Compound; Space group; Theory; Result
Au4Ga2Bi3; C2/m; r2SCAN; "mean Bader basin volume (Au) 24.3 Å³; mean Bader basin volume (Ga) 15.1 Å³; mean Bader basin volume (Bi) 25.3 Å³"
KAg3HfS4; P-43m, No. 215; r2SCAN+rVV10 shifted to the HSE06 gap; "direct absorption at 589 nm 0.00 per μm; efficiency of an ideal solar cell 0.5 μm thick by direct absorption 2.3 %"